At the optB88-vdW//rev-vdW-DF2 level, the reaction Sc(acac)3* → Sc(CH3C(O)CHC(CH2)O)(acac)2* + H* on Al/Sc-terminated Al3Sc(111) precovered with 3.4 C2H5 per nm² (2.03 nm² cell, acac: acetylacetonate) (remark: the same calculation in rev-vdW-DF2 missed its lab check on clean surfaces' barriers; any barrier to entering the layer is left out) shows an ETS relative to the gas-phase reactant of -0.81 eV.
At the RPBE//rev-vdW-DF2 level, the reaction SiH3N(CH3)2* → N(CH3)2* + SiH3* on Si-terminated TaSi2(10-12) precovered with 7.9 CH3O per nm² (1.53 nm² of surface per periodic cell) (remark: the layer has a lower arrangement that the search missed; the surface itself rearranges; counts from the reactant's rearranged layer; the top may be too high, as its layer is in a higher form than the reactant's; the search may have missed a lower arrangement of the layer; may include a further rebuilding of the surface; only an estimate, as no saddle converged) shows an ETS relative to the gas-phase reactant of 3.10 eV.
At the rev-vdW-DF2 level, CH3CH(CH3)OH* dissociation to CH3CH(CH3)O* and H* on the Rh(111) surface with 1.9 preadsorbed EtCp ligands per nm² (1.57 nm² of surface per periodic cell) (remark: this method missed its lab check on clean surfaces' barriers; any barrier to entering the layer is left out) shows an ETS relative to the gas-phase reactant of -0.06 eV.
According to rev-vdW-DF2, BH3* dissociation into BH2* + H* on the Mo(110) surface at an acac coverage of 2.3 nm⁻² (1.75 nm² cell, acac: acetylacetonate) (remark: this method missed its lab check on clean surfaces' barriers; the layer has a lower arrangement that the search missed; the barrier may be too high, as the path starts above the reactants' lowest state; any barrier to entering the layer is left out) has an ETS relative to the gas-phase reactant of -2.47 eV.
At the r2SCAN+rVV10//rev-vdW-DF2 level, the reaction Ir(cod)(Cp)* → Ir(cyclo[CCHCHCHCH])(cod)* + H* on Ir(211) (cod: 1,5-cyclooctadiene) (remark: the same calculation in rev-vdW-DF2 missed its lab check; the barrier may be far too high, as the path may not begin at the reactant's lowest pose; DFT didn't follow the whole path) shows an ETS relative to the gas-phase reactant of -3.42 eV.
At the rev-vdW-DF2 level, the reaction MoF5* → MoF4* + F* on Si-terminated tetragonal MoSi2(112) precovered with 6.5 CH3 per nm² (1.24 nm² cell) (remark: this method missed its lab check on clean surfaces' barriers; the layer has a lower arrangement that the search missed; the saddle has no imaginary mode on a rigid slab; the surface itself rearranges; the layer rearranges into a higher form than its reference, and a lower one may exist; may include a further rebuilding of the surface) shows an ETS relative to the gas-phase reactant of -0.67 eV and a transition-state destabilisation relative to the clean surface, both energies referenced to the gas (positive = less stable) of 1.92 eV.
At the r2SCAN+rVV10//rev-vdW-DF2 level, the reaction Ru(CH2CHCHCH2)(PhEt)* → Ru(CH2CHCHCH2)* + PhEt* on Ru(0001) precovered with 7.5 NH per nm² (1.59 nm² cell, PhEt: ethylbenzene) (remark: the same calculation in rev-vdW-DF2 missed its lab check on clean surfaces' barriers; the layer has a lower arrangement that the search missed; the saddle has no imaginary mode on a rigid slab; the top lies below the separated reactants or products) shows an ETS relative to the gas-phase reactant of -2.18 eV and a transition-state destabilisation relative to the clean surface, both energies referenced to the gas (positive = less stable) of 1.64 eV.
According to r2SCAN+rVV10//rev-vdW-DF2, the surface reaction SiH3N(CH3)2* → SiH2N(CH3)2* + H* on the (100) face of δ-Ni2Si (lattice axes ordered b < a < c) with Ni termination and 22.9 preadsorbed Ni per nm² (1.05 nm² of surface per periodic cell) (remark: the same calculation in rev-vdW-DF2 missed its lab check on clean surfaces' barriers; may include the slab's own magnetism) has an ETS relative to the gas-phase reactant of -2.83 eV and a transition-state destabilisation relative to the clean surface, both energies referenced to the gas (positive = less stable) of -0.40 eV.